With r²SCAN, we obtain for the (110) face of alpha-tungsten disilicide a surface energy of 2.44 J/m².
With r²SCAN+rVV10, we obtain for Ba3TiO5 (I4/mcm) a net magnetic moment of 0.00 μB per atom.
Calculations on the (101) face of tetragonal Mg4Hg11CrS16 (#121) with r²SCAN+rVV10 yield a surface energy of 0.47 J/m².
Calculations on the (101) face of orthorhombic tricobalt boride (Co3B) (#62) (slab: large) with RPBE yield an adsorption energy of S by RPBE of -2.11 eV.
Calculations on the (10-14) surface of NiSn(BO3)2 (R-3) with r²SCAN+U+rVV10 yield a semilocal electron affinity of 3.80 eV and a semilocal ionisation energy of 7.78 eV.
With r²SCAN+rVV10, we obtain for monoclinic boron carbide (B4C) (#8) a density of 2.55 g/cm³, an energy above competing phases of -45 meV/atom and a cohesive energy of 6.71 eV/atom. Experimentally, B4C (R-3m) has a cohesive energy of 3020 kJ/mol, or 6.26 eV per atom. Experimentally, B4C (rhombohedral, R-3m) has a density of 2.5 g/cm³.
With r²SCAN, we obtain for the (20-23) face of hexagonal Zr2Fe3Ge (#194) a surface energy of 2.27 J/m².
Calculations on inverse spinel zinc orthostannate (#74) with r²SCAN+rVV10 yield a formation energy of -1.77 eV per atom.
Calculations on triclinic ordered Rb1.75K0.25NaCeF6 (#1) with r²SCAN+U (remark: the magnetic order is undecided) yield a net magnetic moment of 0.10 μB per atom.
With G0W0 with spin-orbit coupling, we obtain for monoclinic ScSb7(PO4)8 (#8) a calculated band gap of 6.18 eV.
With r²SCAN, we obtain for Rb2CaWO2(PO4)2 (C2) a formation energy of -2.63 eV per atom.
With r²SCAN, we obtain for rhombohedral Zr6Ti12O (#166) a surface energy of the lowest termination of the easiest face of 1.93 J/m² and a work function of the lowest termination of the easiest face of 3.84 eV.
With r²SCAN with spin-orbit coupling, we obtain for monoclinic InGaTe3 (#9) a spin splitting at the valence edge in r2SCAN of 0.000 meV, a linear coefficient of the valence edge's spin splitting in r2SCAN of 0.26 eV Å, a share of Rashba's pattern in the valence edge's spins in r2SCAN of 83 %, a share of the valence edge's spins on one axis in r2SCAN of 69 % and an overall share of the valence edge's spins on one axis in r2SCAN of 69 %.
With HSE, we obtain for monoclinic Tl2CdBr8 (#12) a calculated band gap of 2.04 eV.
Calculations on trigonal ordered In0.5Ga0.5Se0.5S0.5 (#164) with HSE yield a band gap of a free layer in HSE06 of 2.75 eV.
Calculations on monoclinic ordered Sn0.1Si2.9N4 (#6) with r²SCAN yield a bulk modulus of 248 GPa.
Calculations on monoclinic La2GeS5 (#14) with DD-r²SCANH with spin-orbit coupling yield a calculated band gap of 3.31 eV.
Calculations on hexagonal InAlSe3 (#169) with the study of doping limits (r²SCAN+rVV10, against HSE06's band edges) yield a n-type doping limit below the conduction-band bottom of 0.16 eV and a p-type doping limit above the valence-band top of 0.48 eV.
Calculations on monoclinic ordered InTe0.5Se0.5 (#6) with r²SCAN yield a density of 5.28 g/cm³, an energy above competing phases of 9 meV/atom and a cohesive energy of 2.97 eV/atom.
With r²SCAN, we obtain for the (0001) face of hexagonal Sc2Fe3Si (#194) a work function of 3.40 eV.
Calculations on L21 CeAu2In with r²SCAN (remark: the magnetic order is undecided) yield a largest atomic moment of 0.92 μB, a magnetisation of 0.00 T, a size of the spin polarisation at Fermi level of 0.00 % and a lead of parallel spins over the best other order of -2 meV per magnetic atom.
Calculations on the (110) face of tetragonal CuHg2AlSe4 (#82) with r²SCAN+rVV10 (remark: perhaps lowered by a distortion) yield a surface energy of 0.58 J/m².
With r²SCAN, we obtain for monoclinic ZnBeGe2N4 (#7) a density of 5.56 g/cm³, an energy above competing phases of 22 meV/atom and a cohesive energy of 4.53 eV/atom.
With r²SCAN, we obtain for monoclinic samarium tantalate (SmTaO4) (#13) (remark: 4f moments left out) a net magnetic moment of 0.00 μB per atom.
With r²SCAN+rVV10, we obtain for monoclinic Hf2TiC2 (#12) a net magnetic moment of 0.00 μB per atom.
Calculations on the (01-18) face of rhombohedral strontium subnitride (Sr2N) (#166) with r²SCAN+rVV10 yield a work function of 2.69 eV.
With r²SCAN+rVV10, we obtain for monoclinic CuZn2(BC4N4)3(CN)4 (#8) a volume of 15.1 Å³ per atom.
With r²SCAN+rVV10, we obtain for orthorhombic Ba2In5P5 (#62) a formation energy of -0.70 eV per atom.
Calculations on rhombohedral MoPd4 (#166) with r²SCAN+rVV10 yield a shear modulus of 57 GPa and a Young's modulus of 157 GPa.
Calculations on SrCo2F6 (P-31m) with r²SCAN+rVV10 yield a density of 4.19 g/cm³, an energy above competing phases of 38 meV/atom and a cohesive energy of 4.81 eV/atom.
Calculations on orthorhombic CrNi5 (#65) with r²SCAN+rVV10 (remark: the magnetic order is undecided) yield a largest atomic moment of 2.34 μB, a magnetisation of 0.90 T, a size of the spin polarisation at Fermi level of 9 % and a lead of parallel spins over the best other order of 4 meV per magnetic atom.
Calculations on Fe2Co5Ni5 (P4/mmm) with r²SCAN yield a bulk modulus of 205 GPa.